First-principles data

When the aqueous cleavage of the Si-N bond of Si(NH2)2F-NHSiH3 (a cluster model of silicon nitride) by HF (6 further explicit waters, etchant at 1 mol/L, associative path) is calculated with r2SCAN-D4/SMD//B3LYP-D4 (remark: this method missed its lab check), the Gibbs energy of the product complex relative to the separated reactants (25 °C) is -106.6 kJ/mol.